ZnIn₂SiN₄ (I4̄2m) was studied in r2SCAN meta-GGA, where its lowest zone-center optical phonon frequency (negative if imaginary) equals 145.5 cm⁻¹, its ⟨ε∞⟩ equals 6.007 and its orientationally averaged refractive index in the long-wavelength limit equals 2.451.
ZrNbMoN₃ (P3̄m1) was studied in DFT (PBEsol), where its lowest zone-center optical phonon frequency (negative if imaginary) equals 71.25 cm⁻¹, its ρab (phonon-limited, 300 K) equals 48.20 μΩ·cm, its ρph(300 K) along c equals 92.66 μΩ·cm, its λep equals 0.879 and its mean free path le of conduction electrons at 300 K equals 2.662 nm.
Within DFT (PBEsol), NbVAu₂ (P4/mmm) ((110)-plane biaxial strain: +0.75%) is found to have a lowest zone-center optical phonon frequency (negative if imaginary) of 81.58 cm⁻¹.
Within DFT (PBEsol), Cu₂CdSiSTe₂Se (Cm) (sheared by +3.6% between the [100] and [010] axes) is found to have a lowest zone-center optical phonon frequency (negative if imaginary) of 39.19 cm⁻¹.
D019 WCo3 (P63/mmc) (-3% biaxial strain in the (0001) plane, other dimensions held) was studied in HSE06 hybrid DFT (remark: doubtful), where its lowest zone-center optical phonon frequency (negative if imaginary) equals 121.3 cm⁻¹.
Nb₂TiSiC₄ (P3m1) (sheared by +4.5% between the [11̄00] and [0001] axes) was studied in PET-OMat-S (machine-learned potential), where its lowest zone-center optical phonon frequency (negative if imaginary) equals 69.05 cm⁻¹.
Li₂IrSb (F4̄3m) was studied in SevenNet-0 (machine-learned potential), where its lowest zone-center optical phonon frequency (negative if imaginary) equals 122.2 cm⁻¹.
Ga₃AlAs₂Sb₂ (Cmm2) was studied in DFT (PBEsol), where its lowest zone-center optical phonon frequency (negative if imaginary) equals 57.26 cm⁻¹, its mean κ_lat (T = 300 K) equals 21.25 W/m-K and its Tr(κL)/3 at 300 K with zero isotopic mass variance equals 21.57 W/m-K.
TaWGeSi₃ (P4mm) ((100)-plane biaxial strain: +1.6%) was studied in PET-MAD-S 1.6 (machine-learned potential), where its lowest zone-center optical phonon frequency (negative if imaginary) equals 122.4 cm⁻¹.
Ca₂TaN₃ (C2/c) was studied in r2SCAN+D3(BJ)-ATM, where its lowest zone-center optical phonon frequency (negative if imaginary) equals 104.2 cm⁻¹, its ⟨ε∞⟩ equals 5.768 and its orientationally averaged refractive index in the long-wavelength limit equals 2.402.
Within DFT (PBEsol), BaCa₃ZnTe₅ (Cm) is found to have a lowest zone-center optical phonon frequency (negative if imaginary) of -41.83 cm⁻¹.
Within GFN1-xTB (tight binding), wurtzite GaAs (P63mc) is found to have a lowest zone-center optical phonon frequency (negative if imaginary) of 46.99 cm⁻¹.
BaPt₂Cu₄ (I4/mmm) was studied in MACE-MPA-0 (machine-learned potential), where its lowest zone-center optical phonon frequency (negative if imaginary) equals 67.07 cm⁻¹.
Mn₂CoSn (F4̄3m) ((111)-plane biaxial strain: -2%) was studied in MACE-MPA-0 (machine-learned potential), where its lowest zone-center optical phonon frequency (negative if imaginary) equals 149.0 cm⁻¹.
Within DFT (PBEsol), SrCuAg (P6̄m2) is found to have a lowest zone-center optical phonon frequency (negative if imaginary) of 94.35 cm⁻¹, a ρab (phonon-limited, 300 K) of 7.262 μΩ·cm, a ρph(300 K) along c of 14.82 μΩ·cm, a λep of 0.227 and a mean free path le of conduction electrons at 300 K of 17.86 nm.
Ca₂GeTe₂F₂ (P4̄m2) was studied in PET-MAD-S 1.6 (machine-learned potential), where its lowest zone-center optical phonon frequency (negative if imaginary) equals 14.99 cm⁻¹.
Within DFT (PBEsol), SrCaZr2O6 (Pmc21) is found to have a lowest zone-center optical phonon frequency (negative if imaginary) of 99.24 cm⁻¹, a ⟨ε∞⟩ of 4.677 and an orientationally averaged refractive index in the long-wavelength limit of 2.163.
Within HSE06+D3, Sc₂H₂ClBr₃ (P3m1) is found to have a lowest zone-center optical phonon frequency (negative if imaginary) of 15.80 cm⁻¹.
ZrPtS₃Se (Cm) was studied in rVV10, where its lowest zone-center optical phonon frequency (negative if imaginary) equals 84.98 cm⁻¹.
Within DFT (PBEsol), MgPd₂Cu (P4/mmm) is found to have a lowest zone-center optical phonon frequency (negative if imaginary) of 128.6 cm⁻¹, a ρab (phonon-limited, 300 K) of 3.760 μΩ·cm, a ρph(300 K) along c of 5.374 μΩ·cm, a λep of 0.104 and a mean free path le of conduction electrons at 300 K of 40.40 nm.
YPd₂Al₃ (P6/mmm) ((101̄0)-plane biaxial strain: -1.5%) was studied in r2SCAN meta-GGA, where its lowest zone-center optical phonon frequency (negative if imaginary) equals 129.7 cm⁻¹.
In the lab, LiTaO3 (R3c) shows an electronic permittivity of 4.73 (single crystal, at 500 nm, in the basal plane, square of index near 500 nm, not long-wavelength limit), a refractive index of 2.18 (single crystal, at 633 nm, listed as n0) and a size of the birefringence of 0.002 (stoichiometric composition). ferroelectric LiTaO3 (R3c) was studied in DFT (PBEsol), where its lowest zone-center optical phonon frequency (negative if imaginary) equals 138.5 cm⁻¹, its ⟨ε∞⟩ equals 5.101, its orientationally averaged refractive index in the long-wavelength limit equals 2.258 and its optical anisotropy Δn (ne − no) equals 0.024.
Within HSE06 hybrid DFT, alpha-quartz GeO₂ ((0001)-plane biaxial strain: +1.5%) is found to have a lowest zone-center optical phonon frequency (negative if imaginary) of 112.4 cm⁻¹.
B2 PdAl (Pm3̄m) (sheared by +2.25% between the [110] and [001] axes) was studied in r2SCAN meta-GGA, where its lowest zone-center optical phonon frequency (negative if imaginary) equals 223.3 cm⁻¹.
HfZrV₂Si₂ (I4mm) (using the HfZrNb₂Si₂ cell parameters) was studied in PET-MAD-S 1.6 (machine-learned potential), where its lowest zone-center optical phonon frequency (negative if imaginary) equals 109.9 cm⁻¹.
Within DFT (PBEsol), AgZn2I5 (P1) (at 3 GPa) is found to have a lowest zone-center optical phonon frequency (negative if imaginary) of 28.62 cm⁻¹, a ⟨ε∞⟩ of 6.154 and an orientationally averaged refractive index in the long-wavelength limit of 2.481.
Within GAM, MgHf₃N₄ (Pm3̄m) is found to have a lowest zone-center optical phonon frequency (negative if imaginary) of 141.9 cm⁻¹.
AuPbAs (R3m) was studied in PET-MAD-S 1.6+D3(BJ) (machine-learned potential), where its lowest zone-center optical phonon frequency (negative if imaginary) equals 49.68 cm⁻¹.
MoPt₂ (Immm) was studied in HSE06 hybrid DFT, where its lowest zone-center optical phonon frequency (negative if imaginary) equals 112.7 cm⁻¹.
Tb₂B (R3̄m) was studied in DFT (PBEsol), where its lowest zone-center optical phonon frequency (negative if imaginary) equals 87.00 cm⁻¹.
Sr₂AgMg (Amm2) was studied in DFT (PBEsol), where its lowest zone-center optical phonon frequency (negative if imaginary) equals 69.42 cm⁻¹.
Within r2SCAN meta-GGA, Hg₇S₃Te₄ (Imm2) is found to have a lowest zone-center optical phonon frequency (negative if imaginary) of 12.08 cm⁻¹.